When the point defect Pt(Pd) in La2PdGe2 (space group C2/m) (1 in 6) is calculated with PET-OMat-S (machine-learned potential), the energy of substitution is -0.44 eV. When a (110)-oriented surface of Pt2Ag3 (space group P4_2/m) (8.9 Å film) is calculated with vdW-DF3-opt1, the D(E) averaged from about 0.2 eV below to about 0.2 eV above EF is 0.610 states/eV per atom. We ran SevenNet-l3i5 (machine-learned potential) on LiAl3Cu12 (space group Im-3m) and found that its shear sound speed (polycrystalline) is 2.169 km s⁻¹ and its Debye temperature from elastic constants is 315.2 K. When the neutral point defect Vac(Al) (site 2 of 3) in In4GaAl3N8 (space group Cm) (32-atom cell, from the pure elements) is calculated with PET-OMat-S+D3(BJ) (machine-learned potential) (remark: doubtful: the cell, or its vacuum, may be too small for this result), the energy of formation is 8.66 eV. When the point defect Co(Rh) (site 2 of 3) in Ca2RuRh3Si4 (space group P-4m2) (1 in 12) is calculated with r2SCAN, the D(E) averaged from about 0.4 eV below to about 0.4 eV above EF is 0.376 states/eV per atom. We ran r2SCAN on the (010) surface of AuAgBiSe3 (space group P21/m) (8.2 Å film) and found that its conduction band minimum below the vacuum level is 4.22 eV. When SrTi3O7 (space group P2_1/m) is calculated with evGW0@PBEsol, the optical transition energy (median) is 9.420 eV. When ZrTi2MoGe2 (space group P4mm) is calculated with PBEsol, the bulk elastic modulus is 160 GPa.